DFT results

| Formula | System | Theory | Remark | Thermochemical threshold at 0 K [eV] |
|---|---|---|---|---|
| the gas-phase dissociative ionization e⁻ + Sc(OH)3 → Sc(OH)2⁺ + OH + 2 e⁻ | - | B2GP-PLYP-D3(BJ)//ωB97X-D3(BJ) | not checked against measurements | 11.48 |
| the gas-phase dissociative electron attachment e⁻ + Cp → C5H4 (SMILES [C]1C=CC=C1) + H⁻ | parent molecule: cyclopentadienyl radical | B2GP-PLYP-D3(BJ)//ωB97X-D3(BJ) | not checked against measurements | 4.27 |
| the gas-phase ion-pair formation e⁻ + BH(OMe) → B(OMe)⁺ + H⁻ + e⁻ | - | B2GP-PLYP-D3(BJ)//ωB97X-D3(BJ) | not checked against measurements | 10.70 |
| dissociative attachment process e + HfBr4 → Br + HfBr3⁻ in the gas phase | - | CCSD(T)//ωB97X-D3(BJ) | not checked against measurements | 3.00 |
| dissociative electron ionization of gaseous Mg(allyl) to Mg⁺, an allyl radical and 2 electrons | - | B2GP-PLYP-D3(BJ)//ωB97X-D3(BJ) | not checked against measurements | 8.13 |
| gas-phase ion-pair formation e⁻ + Mg(OH)(OiPr) → Mg(OH)⁻ + OiPr⁺ (rearranged) + e⁻ | - | r²SCAN-D4//ωB97X-D3(BJ) | not checked against measurements | 8.52 |
| gas-phase dissociative electron attachment e⁻ + AcOEt → OEt⁻ + CH3CO | parent molecule: ethyl acetate | CCSD(T)//ωB97X-D3(BJ) | not checked against measurements | 2.59 |
| the gas-phase ion-pair formation e⁻ + InMe3(py) → InMe2(py)⁺ + CH3⁻ + e⁻ | py: pyridine | ωB97M-V//ωB97X-D3(BJ) | not checked against measurements | 7.51 |
| the gas-phase ion-pair formation e⁻ + Zn(NHtBu) → Zn⁺ + NHtBu⁻ + e⁻ | - | ωB97M-V//ωB97X-D3(BJ) | not checked against measurements | 9.43 |
| dissociative ionization of gaseous HC3N to C2H⁺ + CN + 2e⁻ by electron impact | parent molecule: cyanoacetylene | CCSD(T)//ωB97X-D3(BJ) | - | 18.08 |
| dissociative attachment process e + WF5Cl → F + WF4Cl⁻ in the gas phase | - | PBE0-D3(BJ)//ωB97X-D3(BJ) | not checked against measurements | 2.10 |
| gas-phase dissociative electron attachment e⁻ + SiMe2I2 → SiMe2I + I⁻ | - | CCSD(T)//ωB97X-D3(BJ) | not checked against measurements | 0.30 |